Computed values

With r²SCAN+U shifted to the HSE06 gap, we obtain for Sr2NiF8 (C2/m) a photon energy hν at the 1 per micron onset of direct absorption of 3.41 eV, a calculated absorption onset relative to the band gap of 0.27 eV, a photon energy hν at the 10 per micron onset of direct absorption of 4.59 eV, an α at 589 nm (direct transitions only) of 0.00 per μm and an ideal solar cell efficiency η (thickness L = 0.5 μm, direct absorption) of 1.6 %.
With r²SCAN, we obtain for Sc2Cu2Ag (P4/mbm) a σ_abs/V for a small spherical nanoparticle in water at λ = 400–700 nm of 25 μm²/μm³ and a σ_abs/V for a small spherical nanoparticle in water at λ = 700–1350 nm of 5.7 μm²/μm³.
With r²SCAN+U+rVV10, we obtain for C7H9CoNO7 (P-1) an in-plane hole effective mass of 2.0 m0, a density of states effective mass of holes of 3.1 m0, a valence-band effective DOS at room temperature of 1.3e+20 per cm³, an E(VB) − E(VB−1) in the spin channel of the valence-band maximum of 0.00 eV and an E_VBM − E_VBM(opposite spin) of 0.12 eV.
Calculations on Ti2IrZn5 (Pbam) with r²SCAN yield an imaginary dielectric function ε_2 (interband only) at 0.5 eV of 88, an imaginary dielectric function ε_2 (interband only) at 0.75 eV of 56, an imaginary dielectric function ε_2 (interband only) at 1 eV of 41, an imaginary dielectric function ε_2 (interband only) at 1.25 eV of 34, an imaginary dielectric function ε_2 (interband only) at 1.5 eV of 28 and an imaginary dielectric function ε_2 (interband only) at 2 eV of 18.
Calculations on YMgPd4In2 (R-3m) with r²SCAN yield an imaginary dielectric function ε_2 (interband only) at 0.5 eV of 90, an imaginary dielectric function ε_2 (interband only) at 0.75 eV of 40, an imaginary dielectric function ε_2 (interband only) at 1 eV of 23, an imaginary dielectric function ε_2 (interband only) at 1.25 eV of 13, an imaginary dielectric function ε_2 (interband only) at 1.5 eV of 13 and an imaginary dielectric function ε_2 (interband only) at 2 eV of 11.
With r²SCAN, we obtain for Mg5Ga6 (P63/mcm) an orbital-resolved DOS at E_F for Ga 4s (eV⁻¹ per Ga atom) of 0.080 and an orbital-resolved DOS at E_F for Ga 4p (eV⁻¹ per Ga atom) of 0.45.
With r²SCAN, we obtain for LaPt4Zn (Cmmm) a modulus of elasticity in shear of 56.7 GPa, a tensile modulus of 153 GPa, a Poisson ratio (ν) of 0.35, a theoretical density of 14.9 g cm⁻³, a bulk modulus (K) of 168 GPa and a universal anisotropy index A^U of 1.1.
With r²SCAN, we obtain for ZnV2O6 (P-31m) a number of 3d electrons per zinc atom in filled states of 9.9, a Zn 3d-band center vs. VBM (occupied states) of -4.36 eV, a number of 3d electrons per vanadium atom in filled states of 2.8, a V 3d-band center vs. VBM (occupied states) of -3.80 eV, a number of 2p electrons per oxygen atom in filled states of 4.8 and an O 2p-band center vs. VBM (occupied states) of -2.78 eV.
With r²SCAN, we obtain for Sc2Zn3Al3 (Pm) a plasma frequency ω_p of 4.68 eV, a √⟨v_F²⟩ of 5.69 ×10⁵ m/s, an interconnect figure of merit ρλ of 14.0 ×10⁻¹⁶ Ω m², a plasma frequency along the direction where it is lowest of 4.51 eV, a maximum Drude plasma frequency of 4.99 eV and a ρλ product along the best axis of 10.5 ×10⁻¹⁶ Ω m².
With r²SCAN, we obtain for Sr2NiGa3Ge4 (P-4m2) a reflectance (λ = 450 nm) of 47 %, a reflectance (λ = 550 nm) of 51 %, a reflectance (λ = 633 nm) of 57 % and a reflectance (λ = 650 nm) of 59 %.
With r²SCAN, we obtain for ScTa2Ru2 (Cmcm) an average interband ε₂ between 800 and 2500 nm of 35.
With r²SCAN+rVV10, we obtain for CaLa5Se6 (C2/m) (remark: metallic, and in good metals electrons carry most of the heat) a Pugh ratio (K/G) of 1.97, a longitudinal elastic wave velocity (v_l) of 4.46 km/s, a transverse sound velocity of 2.45 km/s, a mean acoustic wave velocity of 2.74 km/s, a Debye temperature (Θ_D) of 269 K and a κ_L,min of 0.57 W m-1 K-1.